DFT results

Formula  Symmetry  Case  measured  Functional  Remark  Result
ZnY2SiN4  No. 121  -  -  PBEsol  without LO-TO splitting  maximum zone-center phonon frequency (no LO-TO splitting) 748 1/cm
Ga4Al3PAs6  No. 160  -  -  LDA  -  direction-averaged hole mass mh (harmonic mean) 0.150 m₀
NiCu  No. 156  pressure: 2 GPa  -  PBEsol  -  cell volume per atom 10.7 Å³/atom
Si2H2Cl4  No. 14  pressure: 4 GPa  -  HISS  -  calculated bandgap 6.18 eV
Cd8SeTe7  No. 25  keeping the Hg8SeTe7 lattice  -  MACE-MPA-0 (machine-learned potential)  -  Voigt–Reuss–Hill shear modulus 12.30 GPa; Young's modulus (Voigt–Reuss–Hill average) 32.72 GPa; Poisson's ratio (Hill) 0.331; aggregate compressional wave velocity VP 3.014 km/s; polycrystalline transverse sound velocity 1.516 km/s; Debye temperature (elastic) 152.9 K
DyMnSb2  P4/nmm  -  -  PBEsol  -  total magnetic moment per atom 1.14 Bohr magnetons per atom
ZnIn5  No. 65  -  -  PBEsol  -  cell volume per atom 23.7 Å³/atom
Fe5Ga  No. 164  -  -  PBEsol  -  total magnetic moment per atom 1.79 Bohr magnetons per atom
MnPtS2  R-3m  spins ferromagnetic  -  mBEEF  -  total magnetic moment per atom 0.50 Bohr magnetons per atom
CaV2In4  I4/mmm  on the lattice of CaTi2In4  -  r²SCAN+rVV10  -  total magnetic moment per atom 0.65 Bohr magnetons per atom
CdZrN2  I41/amd  +1% uniaxial strain along [001]  -  PBEsol  -  cell volume per atom 12.7 Å³/atom
Cs2K2HfS4  C222  -  -  PBEsol  -  calculated lowest direct band-gap energy E_dir 2.736 eV
Pt2Fe5Pd3  No. 10  -  -  SevenNet-l3i5 (machine-learned potential)  -  cell volume per atom 13.9 Å³/atom
Cd3SnZnTe5  R3m  -  -  PET-OMat-S (machine-learned potential)  -  lowest zone-center optical phonon frequency (negative if imaginary) -32.33 1/cm
BaRuPF  P4/nmm  +2% uniaxial strain along [100]  -  HSE06  -  electronic DOS in a window of about ±0.2 eV centered on the Fermi energy 0.123 states/eV per atom
GeZrF6  Cmme  -  -  r2SCAN  -  cell volume per atom 13.5 Å³/atom
InAt  Fm-3m  -  -  WC  -  cell volume per atom 40.3 Å³/atom
Zr2FeIn3  No. 194  -  -  MACE-MPA-0 (machine-learned potential)  not the ground state; without LO-TO splitting  maximum zone-center phonon frequency (no LO-TO splitting) 253 1/cm
SrMnPb  No. 129  -  -  LDA  not the ground state  total magnetic moment per atom 1.24 Bohr magnetons per atom
Ag7Ni2Sn3  No. 156  -  -  r2SCAN  -  electronic DOS in a window of about ±0.4 eV centered on the Fermi energy 0.513 states/eV per atom; spin polarization near the Fermi level -25.68 %; largest on-site spin moment 0.486 μ_B
TiVSn2S8  P-3m1  -3.6% biaxial strain in the (0001) plane, other dimensions held  -  HLE17  -  total magnetic moment per atom 0.08 Bohr magnetons per atom
CrCl3  Pm-3m  -  CrCl3 (hexagonal): ordered moment = 2.7 μB (for Cr, neutron diffraction)  LAK  not the ground state  largest on-site spin moment 2.844 μ_B
L12 Fe3Ga  -  -  -  RPA@PBEsol  doubtful: it includes the strain energy of another functional's geometry  ΔHf -0.20 eV/atom
CsMg3ZnPAs2  No. 25  -  -  SCAN0  -  strong-absorption onset (α = 10 μm⁻¹) 3.708 eV; reflectivity R(λ = 589 nm) 20.72 %; refractive index at a wavelength of 589 nm 2.671; k at 589 nm 0.000; refractive index at a wavelength of 193 nm 1.999; k at 193 nm 2.512
Zr4C2TeSe  No. 187  -  -  LDA (VWN)  -  electronic DOS in a window of about ±0.2 eV centered on the Fermi energy 0.228 states/eV per atom
BaMnOsO6  No. 163  -  -  TASK  -  largest on-site spin moment 3.087 μ_B
Co8Pt  No. 139  keeping the Co8Ni lattice  -  r2SCAN  -  single-crystal elastic constant C13 218.7 GPa; single-crystal elastic constant C33 362.6 GPa; single-crystal elastic constant C44 172.2 GPa; largest on-site spin moment 1.926 μ_B; Poisson's ratio (Hill) 0.301; aggregate compressional wave velocity VP 6.118 km/s
YScGa2N4  No. 119  -  -  mBJ  -  calculated bandgap 2.45 eV
Nb2VN3  No. 8  -1.2% uniaxial deformation along [100]  -  PBEsol  -  calculated bandgap 0.00 eV
VRh  P4/mmm  -1% uniaxial strain along [100]  -  optB88-vdW  -  electronic DOS in a window of about ±0.2 eV centered on the Fermi energy 1.123 states/eV per atom; average Fermi velocity 4.388 10⁵ m/s; strain energy per atom 1.270 meV/atom; uniaxial normal stress (compression negative) -3.292 GPa
YPt2Sn  No. 194  -  -  HSE06  -  calculated bandgap 0.00 eV
Ag2CoGeSe4  No. 31  moments alternating up-down-up-down  -  HSE06  -  total magnetic moment per atom 0.00 Bohr magnetons per atom